Simulation summary

| compound | space group | system | experiment | functional | result |
|---|---|---|---|---|---|
| Ga2AsBi | I-42d | - | - | r²SCAN | lattice parameter a 6.017 Å; c lattice constant 11.92 Å; theoretical density 6.513 g/cc; mean nearest-neighbor separation 2.542 Å; average distance d_avg from Bi to the 4 nearest atoms 2.725 Å |
| monoclinic KC2N2Br | No. 12 | - | - | GGA-PBEsol | lattice parameter a 7.323 Å; unit-cell edge length b 4.418 Å; c lattice constant 9.067 Å; theoretical density 1.940 g/cc; mean nearest-neighbor separation 1.601 Å; average distance d_avg from Br to the 2 nearest atoms 2.095 Å |
| SiC | Imm2 | at 2 GPa | SiC (phase not stated) at ambient pressure: density 3.18 g/cm³ (fibre) | r²SCAN | lattice parameter a 3.059 Å; unit-cell edge length b 5.621 Å; c lattice constant 5.198 Å; theoretical density 2.981 g/cc; mean nearest-neighbor separation 1.747 Å; minimum first-shell distance around C 1.622 Å |
| orthorhombic SnGeSi4 | No. 44 | under 2 GPa pressure | - | r²SCAN | lattice parameter a 3.965 Å; unit-cell edge length b 3.971 Å; c lattice constant 16.90 Å; theoretical density 3.791 g/cc; mean nearest-neighbor separation 2.405 Å; minimum first-shell distance around Si 2.367 Å |
| BaCa4Cd | P4/mmm | -3% biaxial strain in the (001) plane | - | r²SCAN | lattice parameter a 3.869 Å; c lattice constant 16.24 Å; theoretical density 2.800 g/cc; mean nearest-neighbor separation 3.588 Å; minimum first-shell distance around Cd 3.306 Å; d_max from Cd to its first coordination shell 3.306 Å |
| trigonal potassium strontium rhodium fluoride (KSrRhF6) | No. 149 | biaxial ε∥ = +1.5%, (11-20) plane | - | r²SCAN | lattice parameter a 5.883 Å; c lattice constant 5.121 Å; theoretical density 3.781 g/cc; mean nearest-neighbor separation 2.106 Å; minimum first-shell distance around K 2.509 Å; d_max from K to its first coordination shell 2.520 Å |
| cubic ordered Sc0.75In0.25N | No. 221 | under uniaxial strain of -2% in the [111] direction | - | r²SCAN | lattice parameter a 4.536 Å; theoretical density 5.442 g/cc; mean nearest-neighbor separation 2.268 Å; minimum first-shell distance around N 2.268 Å; d_max from N to its first coordination shell 2.268 Å; mean ε_trans 0.402 % |
| tetragonal ordered Mg0.5Hg0.5S | No. 115 | - | - | r²SCAN | lattice parameter a 4.122 Å; c lattice constant 5.709 Å; theoretical density 4.947 g/cc; mean nearest-neighbor separation 2.479 Å; minimum first-shell distance around S 2.449 Å; d_max from S to its first coordination shell 2.568 Å |
| monoclinic CoCu5 intermetallic | No. 12 | - | - | r²SCAN | lattice parameter a 4.400 Å; unit-cell edge length b 7.570 Å; c lattice constant 4.407 Å; theoretical density 9.058 g/cc; mean nearest-neighbor separation 2.522 Å; average distance d_avg from Co to the 12 nearest atoms 2.535 Å |
| In2Ga3PAs4 | R3m | - | - | r²SCAN | lattice parameter a 4.103 Å; c lattice constant 50.38 Å; theoretical density 5.219 g/cc; mean nearest-neighbor separation 2.461 Å |
| trigonal ordered Sn0.0625Ge0.75Si0.1875 | No. 156 | biaxial ε∥ = -3%, (0001) plane | - | r²SCAN | lattice parameter a 3.889 Å; c lattice constant 26.67 Å; theoretical density 5.109 g/cc; mean nearest-neighbor separation 2.407 Å; minimum first-shell distance around Si 2.384 Å; d_max from Si to its first coordination shell 2.412 Å |
| hexagonal RuNi2Cu intermetallic | No. 187 | under uniaxial strain of -2.25% in the [1-100] direction | - | r²SCAN | lattice parameter a 2.540 Å; c lattice constant 8.139 Å; theoretical density 10.13 g/cc; mean nearest-neighbor separation 2.507 Å; minimum first-shell distance around Ru 2.523 Å; d_max from Ru to its first coordination shell 2.605 Å |